First-principles data

Crystal & Space group & lab value & Method & Computed band gap [eV] \\
\hline
rock salt barium oxide & - & band gap = 3.98 eV (NaCl structure, 2 K, direct, at X) & DD-r²SCANH with spin-orbit coupling & 4.29 \\
CaNi5N4 (calcium nickel nitride) & Pmm2 & - & r²SCAN & 0.00 \\
Co3S4 & C2/m & - & r²SCAN+rVV10 & 0.15 \\
Sr2RhO5 & P212121 & - & HSE06 & 1.27 \\